Relaxed structures from a DFT study of Ge on In's site at the P core of the perfect 60° dislocation in InP (F-43m)

They can include metastable forms and reference structures, such as a clean host or a free molecule. Learned potentials proposed many of the starting structures, and made any amorphous part.

The defect in the dipole's cell (GeIn287P288, charge +1), relaxed in r2SCAN:
576
Lattice="19.6787 -20.5315 -0.9592 23.5939 20.5315 0.4259 0 0 16.707" pbc="T T T"
P 23.931 -3.848 -0.06
In 19.046 -2.962 -0.086
In 26.344 -2.987 -0.058
P 16.664 -3.859 -0.037
P 21.717 -7.258 0.133
P 29.092 -7.192 0.132
In 24.123 -6.408 0.092
P 31.576 -3.571 0.09
P 21.509 -17.531 0.218
In 23.964 -16.654 0.21
P 24.133 -14.087 0.226
In 26.579 -13.255 0.224
P 26.642 -10.669 0.189
In 21.78 -9.819 0.204
In 29.079 -9.807 0.204
In 16.898 -6.434 0.193
In 31.52 -6.229 0.187
P 11.449 -0.636 0.225
In 16.804 -16.686 0.276
P 16.948 -14.131 0.345
In 19.342 -13.245 0.271
P 19.381 -10.687 0.274
In 14.625 -9.863 0.405
P 14.552 -7.328 0.421
In 12.113 -3.077 0.446
In 34.206 -2.895 0.409
P 12.244 -10.71 0.545
P 42.139 -0.467 0.592
In 37.47 0.433 0.62
In 9.835 -6.618 0.653
P 34.997 -0.416 0.698
P 7.421 -7.327 0.772
P 9.853 -4.129 0.797
P 37.998 2.954 0.775
In 5.368 -2.931 0.939
In 33.446 4.068 0.944
In 35.856 7.303 0.896
P 33.439 6.575 1.007
P 6.044 -0.443 1.149
In 1.315 0.468 1.119
P 31.088 3.187 1.07
In 31.02 10.687 1.112
In 8.57 0.384 1.175
P 9.212 2.894 1.185
In 11.805 3.572 1.219
P 11.777 6.228 1.225
In 28.659 7.356 1.176
P 14.209 9.813 1.246
P 28.622 9.88 1.21
P 26.311 6.424 1.301
In 14.187 7.196 1.302
P 21.488 9.811 1.339
In 16.646 10.664 1.317
In 23.886 10.692 1.308
P 16.729 13.249 1.324
P 23.957 13.249 1.348
In 26.351 14.153 1.302
P 16.857 2.952 1.423
In 26.444 3.879 1.352
P 19.115 6.386 1.373
In 21.519 7.25 1.365
In 19.176 14.087 1.367
P 19.407 16.651 1.438
P 26.557 16.703 1.401
In 21.866 17.542 1.445
P 14.939 -0.551 1.466
P 24.103 2.958 1.459
In 19.265 3.823 1.46
In 17.278 0.412 1.643
P 22.172 -0.463 1.725
P 29.32 -0.42 1.71
In 24.535 0.428 1.709
P 20.253 -3.85 2.031
In 22.647 -2.99 1.993
In 31.42 0.861 2.02
P 27.676 -3.802 2.066
In 15.498 -2.985 2.114
In 30.12 -2.895 2.115
P 25.374 -7.242 2.193
In 20.489 -6.399 2.208
In 27.798 -6.379 2.202
In 20.348 -16.658 2.312
In 22.935 -13.229 2.315
P 22.99 -10.663 2.295
P 30.279 -10.73 2.302
In 25.412 -9.816 2.27
P 18.103 -7.257 2.294
P 32.733 -7.166 2.298
P 17.932 -17.572 2.356
P 20.52 -14.099 2.354
In 15.805 -13.239 2.443
In 18.185 -9.813 2.356
In 35.206 -6.393 2.45
P 15.809 -10.699 2.482
In 13.363 -6.491 2.524
P 13.237 -3.97 2.52
P 35.394 -3.813 2.506
In 37.915 -2.997 2.571
In 11.049 -9.91 2.651
P 11.016 -7.4 2.727
P 38.563 -0.488 2.702
In 41.015 0.429 2.686
In 34.045 0.682 2.828
In 6.294 -6.436 2.879
In 8.809 -3.171 2.919
In 36.947 3.92 2.876
P 6.405 -3.901 3.002
P 34.554 3.164 3.011
P 37.011 6.448 2.968
In 32.257 7.376 3.111
P 2.457 -0.424 3.2
In 4.927 0.467 3.238
In 29.913 4.051 3.171
P 32.219 9.889 3.185
P 9.538 -0.724 3.303
P 5.477 2.997 3.252
In 7.987 3.798 3.27
P 8.103 6.382 3.273
P 29.866 6.559 3.252
In 10.57 7.179 3.299
In 13.006 10.74 3.318
In 27.449 10.73 3.311
In 13.553 0.276 3.397
P 13.139 2.849 3.35
P 27.643 3.01 3.447
P 15.452 6.37 3.411
In 25.116 7.283 3.394
P 17.865 9.809 3.413
P 25.073 9.833 3.389
In 20.286 10.666 3.429
P 27.491 13.269 3.377
In 22.788 14.113 3.445
In 15.558 3.786 3.477
In 22.898 3.844 3.537
P 22.737 6.397 3.456
In 17.876 7.235 3.452
P 20.37 13.231 3.453
P 23.022 16.67 3.525
In 25.444 17.592 3.503
P 20.517 2.969 3.569
P 18.558 -0.454 3.767
P 25.76 -0.471 3.833
In 20.928 0.431 3.774
In 28.078 0.499 3.762
P 23.918 -3.845 4.112
In 19.06 -2.968 4.119
In 26.335 -2.99 4.116
P 16.718 -3.876 4.218
P 21.706 -7.249 4.306
P 29.09 -7.185 4.306
In 24.115 -6.404 4.268
P 31.574 -3.57 4.267
P 21.511 -17.529 4.393
In 23.966 -16.653 4.38
P 24.133 -14.086 4.401
In 26.578 -13.254 4.396
In 19.339 -13.231 4.444
P 19.372 -10.67 4.444
P 26.641 -10.667 4.364
In 21.775 -9.811 4.38
In 29.076 -9.797 4.374
In 16.91 -6.415 4.394
In 31.52 -6.226 4.363
P 11.443 -0.626 4.421
In 16.804 -16.682 4.452
P 16.949 -14.127 4.52
In 14.623 -9.853 4.582
P 14.558 -7.322 4.594
In 12.081 -3.078 4.627
In 34.205 -2.894 4.586
P 12.245 -10.712 4.721
In 9.829 -6.604 4.833
P 42.144 -0.466 4.767
In 37.469 0.434 4.797
P 34.996 -0.415 4.875
P 7.418 -7.324 4.951
P 9.821 -4.112 4.997
P 37.999 2.956 4.951
In 5.383 -2.929 5.114
In 33.446 4.067 5.122
In 35.856 7.302 5.073
P 31.087 3.185 5.248
P 33.439 6.573 5.184
P 6.063 -0.442 5.332
In 1.321 0.468 5.29
In 31.018 10.69 5.29
In 8.595 0.396 5.369
P 9.213 2.91 5.366
In 11.79 3.627 5.41
P 11.771 6.267 5.407
In 28.66 7.357 5.355
P 14.211 9.829 5.424
P 28.622 9.881 5.388
In 26.447 3.879 5.531
P 19.117 6.391 5.55
P 26.312 6.424 5.48
In 14.188 7.216 5.48
In 21.522 7.252 5.542
P 21.491 9.813 5.517
In 16.65 10.673 5.496
In 23.889 10.694 5.485
P 16.731 13.256 5.502
P 23.961 13.251 5.525
In 19.18 14.092 5.545
In 26.355 14.155 5.479
P 14.953 -0.573 5.576
P 16.857 2.958 5.602
P 24.106 2.96 5.639
In 19.266 3.829 5.637
P 19.411 16.655 5.615
P 26.569 16.705 5.577
In 21.871 17.544 5.621
In 17.279 0.414 5.805
P 22.16 -0.461 5.901
P 29.32 -0.421 5.889
In 24.525 0.429 5.886
P 20.276 -3.844 6.233
P 27.669 -3.803 6.244
In 22.661 -2.986 6.183
In 31.42 0.86 6.2
In 15.523 -3.001 6.317
In 30.115 -2.897 6.292
In 25.411 -9.815 6.445
P 25.369 -7.24 6.368
In 20.487 -6.395 6.392
In 27.795 -6.381 6.38
P 17.933 -17.57 6.531
In 20.349 -16.651 6.485
P 20.517 -14.09 6.528
In 22.935 -13.226 6.49
P 22.987 -10.66 6.469
P 30.274 -10.703 6.477
In 18.186 -9.812 6.541
P 18.105 -7.261 6.49
P 32.734 -7.161 6.477
In 15.804 -13.238 6.619
In 35.208 -6.39 6.628
P 15.809 -10.698 6.657
In 13.365 -6.486 6.693
P 13.241 -3.962 6.691
P 35.396 -3.811 6.682
In 37.915 -2.995 6.747
In 11.049 -9.91 6.824
P 11.019 -7.4 6.898
P 38.565 -0.486 6.878
In 41.017 0.43 6.859
In 34.045 0.682 7.006
In 6.297 -6.428 7.058
In 8.809 -3.147 7.122
In 36.947 3.919 7.053
P 37.011 6.447 7.146
P 6.407 -3.89 7.189
P 34.554 3.164 7.188
In 29.913 4.05 7.349
In 32.257 7.376 7.288
P 2.454 -0.425 7.375
In 4.92 0.468 7.406
P 5.468 2.998 7.426
In 7.972 3.804 7.445
P 8.097 6.388 7.448
P 29.866 6.559 7.429
P 32.219 9.889 7.361
P 9.566 -0.691 7.528
In 13.592 0.291 7.486
P 13.126 2.864 7.521
In 10.552 7.219 7.467
In 13.008 10.747 7.498
In 27.449 10.733 7.489
P 27.643 3.01 7.626
In 15.548 3.796 7.647
P 15.451 6.378 7.586
P 22.735 6.395 7.634
In 17.878 7.236 7.629
In 25.114 7.282 7.572
P 17.866 9.811 7.591
P 25.073 9.833 7.567
In 20.287 10.666 7.606
P 20.372 13.232 7.63
P 27.494 13.272 7.556
In 22.789 14.113 7.622
P 20.514 2.967 7.745
In 22.895 3.841 7.715
P 23.027 16.67 7.701
In 25.451 17.589 7.679
P 18.531 -0.453 7.95
In 28.076 0.498 7.938
P 25.758 -0.473 8.007
In 20.909 0.426 7.951
P 23.916 -3.846 8.304
In 19.053 -2.966 8.306
In 26.334 -2.991 8.3
In 24.115 -6.406 8.447
P 31.575 -3.57 8.443
P 26.641 -10.666 8.54
P 21.706 -7.25 8.487
P 29.09 -7.187 8.486
In 31.52 -6.226 8.542
P 16.708 -3.859 8.467
P 21.509 -17.529 8.567
In 16.805 -16.683 8.628
In 23.963 -16.652 8.557
P 24.133 -14.086 8.576
In 26.579 -13.251 8.574
In 19.34 -13.23 8.624
P 19.372 -10.669 8.629
In 21.775 -9.812 8.558
In 29.076 -9.8 8.562
In 16.908 -6.403 8.583
P 11.522 -0.624 8.588
P 16.95 -14.128 8.695
In 14.624 -9.854 8.755
P 14.559 -7.322 8.766
In 12.096 -3.104 8.803
In 34.206 -2.894 8.763
P 12.245 -10.711 8.895
P 42.14 -0.467 8.942
In 9.834 -6.609 9.003
In 37.471 0.434 8.974
P 7.42 -7.324 9.128
P 34.998 -0.415 9.052
P 37.999 2.956 9.128
P 9.83 -4.116 9.179
In 35.857 7.302 9.249
In 5.386 -2.934 9.303
In 33.447 4.067 9.298
P 31.089 3.186 9.424
P 33.44 6.574 9.36
P 6.043 -0.437 9.509
In 1.316 0.469 9.463
P 9.192 2.914 9.542
In 11.746 3.704 9.548
In 28.657 7.355 9.531
In 31.018 10.689 9.465
In 8.55 0.4 9.566
P 11.755 6.314 9.568
P 14.211 9.826 9.603
P 28.621 9.88 9.565
P 14.916 -0.566 9.739
In 26.443 3.876 9.708
P 19.111 6.385 9.729
P 26.309 6.422 9.657
In 14.191 7.212 9.662
In 21.517 7.248 9.719
P 21.488 9.809 9.694
In 16.648 10.669 9.675
In 23.886 10.692 9.662
P 23.96 13.249 9.703
P 16.731 13.253 9.679
In 19.178 14.089 9.722
In 26.353 14.155 9.658
P 16.849 2.96 9.769
P 24.101 2.955 9.817
In 19.264 3.823 9.814
P 19.409 16.652 9.791
P 26.569 16.705 9.759
In 21.869 17.543 9.795
In 17.248 0.424 9.99
P 22.157 -0.469 10.07
P 29.321 -0.421 10.064
In 24.523 0.423 10.06
P 20.243 -3.85 10.434
P 27.678 -3.804 10.42
In 22.64 -2.993 10.371
In 31.421 0.86 10.374
P 25.374 -7.243 10.544
In 30.121 -2.896 10.469
P 22.99 -10.665 10.645
In 25.413 -9.817 10.624
In 20.487 -6.399 10.573
In 27.798 -6.381 10.558
In 15.485 -2.973 10.551
P 17.933 -17.572 10.708
In 20.349 -16.658 10.661
P 20.52 -14.099 10.702
In 22.937 -13.23 10.666
P 30.276 -10.723 10.664
In 18.182 -9.806 10.724
P 18.098 -7.248 10.683
P 32.732 -7.166 10.654
In 15.806 -13.243 10.794
P 15.81 -10.702 10.83
In 35.206 -6.393 10.805
In 13.368 -6.506 10.868
P 13.233 -3.981 10.873
P 35.395 -3.813 10.858
In 37.914 -2.997 10.923
In 11.049 -9.913 10.999
In 41.015 0.429 11.036
P 11.018 -7.402 11.073
P 38.564 -0.488 11.055
In 6.29 -6.445 11.236
In 13.063 0.343 11.155
In 34.046 0.681 11.182
In 36.947 3.919 11.229
In 8.812 -3.201 11.321
P 37.012 6.447 11.322
P 6.404 -3.91 11.376
P 34.554 3.164 11.365
In 29.913 4.051 11.524
In 32.257 7.376 11.464
P 32.219 9.89 11.537
P 2.442 -0.425 11.55
In 4.904 0.474 11.587
P 13.056 2.883 11.628
P 5.466 3.001 11.605
In 7.97 3.81 11.628
P 8.096 6.39 11.63
P 29.866 6.559 11.605
P 9.488 -0.742 11.691
In 10.56 7.19 11.676
In 25.108 7.276 11.75
P 25.068 9.826 11.744
In 13.005 10.741 11.678
In 27.445 10.725 11.667
P 27.487 13.264 11.734
P 27.644 3.01 11.801
In 15.526 3.73 11.824
P 15.434 6.329 11.767
P 22.729 6.386 11.81
In 17.858 7.21 11.809
P 17.856 9.79 11.768
In 20.277 10.654 11.784
P 20.365 13.221 11.807
In 22.782 14.107 11.799
P 20.504 2.95 11.922
In 22.886 3.832 11.893
P 23.016 16.665 11.877
In 25.437 17.589 11.853
P 18.532 -0.469 12.112
In 20.91 0.412 12.121
In 28.077 0.499 12.114
P 25.759 -0.473 12.182
P 23.931 -3.85 12.47
In 19.017 -2.971 12.515
In 26.344 -2.99 12.472
In 24.122 -6.41 12.623
P 31.576 -3.571 12.62
P 21.508 -17.531 12.745
In 23.963 -16.653 12.738
P 26.641 -10.668 12.719
In 21.78 -9.82 12.734
In 29.078 -9.803 12.74
P 21.716 -7.259 12.659
P 29.091 -7.19 12.664
In 31.52 -6.228 12.719
In 16.805 -16.686 12.805
P 24.132 -14.087 12.755
In 26.577 -13.253 12.757
In 19.342 -13.244 12.796
P 19.379 -10.685 12.796
In 16.9 -6.427 12.79
P 16.626 -3.861 12.762
P 11.418 -0.594 12.762
P 16.949 -14.13 12.873
In 14.625 -9.876 12.932
P 14.556 -7.345 12.939
In 34.206 -2.895 12.94
In 12.148 -3.032 12.967
P 12.242 -10.715 13.072
P 42.138 -0.468 13.119
In 9.845 -6.602 13.182
P 34.998 -0.416 13.229
In 37.471 0.433 13.151
P 7.431 -7.318 13.305
P 37.999 2.955 13.305
P 9.902 -4.111 13.378
In 35.855 7.299 13.426
In 5.36 -2.937 13.473
In 33.446 4.067 13.475
P 33.438 6.573 13.536
In 1.313 0.468 13.643
P 31.088 3.187 13.601
In 31.025 10.694 13.643
P 6.012 -0.443 13.688
In 8.515 0.393 13.731
P 9.181 2.894 13.721
In 28.661 7.358 13.708
P 28.627 9.884 13.742
In 11.763 3.566 13.769
P 11.766 6.224 13.764
P 26.312 6.424 13.833
In 14.179 7.19 13.837
P 14.206 9.809 13.778
In 16.642 10.66 13.849
In 23.876 10.681 13.838
In 26.344 14.148 13.834
P 16.808 2.851 13.949
In 26.446 3.879 13.884
P 19.093 6.344 13.903
In 21.498 7.225 13.894
P 21.478 9.791 13.87
P 16.727 13.246 13.855
P 23.951 13.24 13.879
In 19.174 14.085 13.897
P 26.549 16.699 13.932
P 24.105 2.957 13.992
In 19.217 3.769 13.986
P 19.406 16.649 13.967
In 21.865 17.542 13.972
P 15 -0.889 14.05
P 22.161 -0.466 14.247
P 29.321 -0.421 14.24
In 17.247 0.29 14.192
In 24.527 0.426 14.234
In 22.671 -2.988 14.533
In 31.421 0.86 14.549
P 20.288 -3.859 14.58
P 27.677 -3.804 14.597
In 30.121 -2.896 14.646
P 25.376 -7.244 14.722
In 20.503 -6.41 14.744
In 27.799 -6.381 14.735
Ge 15.508 -3.068 14.726
In 20.349 -16.659 14.841
In 22.936 -13.232 14.846
P 22.991 -10.666 14.824
P 30.277 -10.734 14.836
In 25.413 -9.818 14.802
P 18.127 -7.294 14.843
P 32.732 -7.17 14.829
P 17.932 -17.573 14.885
P 20.519 -14.1 14.881
In 18.194 -9.844 14.894
In 15.804 -13.247 14.973
P 15.809 -10.707 15.012
In 13.394 -6.502 15.04
In 35.205 -6.395 14.98
P 13.375 -3.945 15.012
P 35.394 -3.815 15.035
In 37.914 -2.998 15.101
In 11.061 -9.9 15.178
P 38.564 -0.489 15.232
In 41.016 0.428 15.215
P 11.038 -7.384 15.252
In 6.291 -6.441 15.41
In 34.045 0.681 15.358
In 36.946 3.917 15.407
P 6.391 -3.905 15.539
In 8.789 -3.174 15.464
P 34.553 3.163 15.541
P 37.01 6.445 15.499
In 32.261 7.383 15.641
P 2.438 -0.425 15.731
In 29.916 4.054 15.701
P 32.23 9.899 15.715
P 9.536 -0.734 15.825
In 4.898 0.472 15.775
P 5.466 2.998 15.785
In 7.974 3.801 15.811
P 8.099 6.383 15.807
P 29.871 6.564 15.782
In 10.568 7.174 15.841
In 27.446 10.727 15.841
In 13.615 0.16 15.919
P 13.147 2.761 15.852
P 15.446 6.341 15.937
In 25.11 7.279 15.923
P 17.86 9.794 15.942
P 25.069 9.829 15.919
In 13.005 10.735 15.851
P 27.488 13.266 15.908
P 27.646 3.013 15.978
In 15.542 3.752 16
P 22.731 6.392 15.985
In 17.867 7.216 15.98
In 20.28 10.656 15.958
P 20.365 13.223 15.982
In 22.782 14.108 15.975
In 25.434 17.589 16.033
P 20.508 2.96 16.094
In 22.889 3.84 16.064
P 23.014 16.666 16.054
P 18.573 -0.455 16.318
In 20.94 0.428 16.31
In 28.079 0.501 16.29
P 25.76 -0.47 16.358
